Q: What does rev-vdW-DF2 on r2SCAN+rVV10 geometries give for the reaction Si-O + CH3OH → Si-OCH3 + H-O of one molecule with one Si-O bond in amorphous SiOCN with 11% H (modelled as Si40O40N18C10H14) (at one 1.6 Å bond picked as typical, with the attacked Si bonded to 3 O and 1 C, and the leaving O to 2 Si at an angle of 120° to the bond) (remark: not checked against measurements; the glass is a bond-switching model)?
A: The energy of the pre-reaction complex relative to the gas-phase molecule and the bare glass is -0.80 eV.